Simulation summary

Formula	Symmetry	Method	Result
RbLiBe2Cl6	R-3	r2SCAN+rVV10	electrons per atom (filled shells, Rb 4p) 6.0; band centre from the valence band top (filled shells, Rb 4p) -8.04 eV; electrons per atom (filled shells, Cl 3p) 5.5; band centre from the valence band top (filled shells, Cl 3p) -1.15 eV
C8H20Cu4N2O18P4	P-1	r2SCAN+rVV10	electrons per atom (filled shells, C 2p) 2.8; band centre from the valence band top (filled shells, C 2p) -5.41 eV; electrons per atom (filled shells, P 3p) 1.3; band centre from the valence band top (filled shells, P 3p) -5.93 eV; electrons per atom (filled shells, O 2p) 5.0; band centre from the valence band top (filled shells, O 2p) -4.07 eV
orthorhombic Y4NiPt3	#25	r2SCAN	electrons per atom (filled shells, Y 4d) 2.0; band centre from the Fermi level (filled shells, Y 4d) -2.53 eV; electrons per atom (filled shells, Ni 3d) 8.9; band centre from the Fermi level (filled shells, Ni 3d) -1.49 eV; electrons per atom (filled shells, Pt 5d) 9.0; band centre from the Fermi level (filled shells, Pt 5d) -3.54 eV
monoclinic Ti2Nb4Ge3C3	#15	r2SCAN	electrons per atom (filled shells, Ge 4p) 2.8; band centre from the Fermi level (filled shells, Ge 4p) -3.29 eV; electrons per atom (filled shells, C 2p) 3.2; band centre from the Fermi level (filled shells, C 2p) -4.35 eV
orthorhombic Dy2CuGe6	#38	r2SCAN	electrons per atom (filled shells, Ge 4p) 2.7; band centre from the Fermi level (filled shells, Ge 4p) -3.57 eV
triclinic Fe3OF5	#1	r2SCAN+U	electrons per atom (filled shells, Fe 3d) 6.0; band centre from the valence band top (filled shells, Fe 3d) -4.54 eV; electrons per atom (filled shells, O 2p) 5.2; band centre from the valence band top (filled shells, O 2p) -3.40 eV; electrons per atom (filled shells, F 2p) 5.7; band centre from the valence band top (filled shells, F 2p) -5.77 eV
rhombohedral Y3Pt7Cu2	#166	r2SCAN	electrons per atom (filled shells, Y 4d) 2.0; band centre from the Fermi level (filled shells, Y 4d) -3.07 eV; electrons per atom (filled shells, Pt 5d) 9.0; band centre from the Fermi level (filled shells, Pt 5d) -3.52 eV; electrons per atom (filled shells, Cu 3d) 9.7; band centre from the Fermi level (filled shells, Cu 3d) -2.76 eV
rhombohedral AgTaF6	#148	r2SCAN	electrons per atom (filled shells, Ag 4d) 10; band centre from the valence band top (filled shells, Ag 4d) -0.50 eV; electrons per atom (filled shells, Ta 5d) 2.0; band centre from the valence band top (filled shells, Ta 5d) -5.77 eV; electrons per atom (filled shells, F 2p) 5.5; band centre from the valence band top (filled shells, F 2p) -4.35 eV